DFT results

Calculations on Sc₄AsTe₃ [Cmmm, orthorhombic] with DFT (r2SCAN) yield a volume of 24.4 Å³ per atom.